r2SCAN+rVV10 run on bare CoSi2(111) slab whose topmost trilayer is Si–Co–Si, surface Co atom (bonded to 7 Si, and to P of the adsorbate; 0.4 Å below the adsorbate-free surface's top heavy atom) beside intact adsorbed PH3, coverage 0.91 per nm² finished: distance from Co to its nearest bonded Si neighbour = 2.29 Å, largest bond length d(Co–Si) = 2.50 Å, Co–P(ads) bond length = 2.15 Å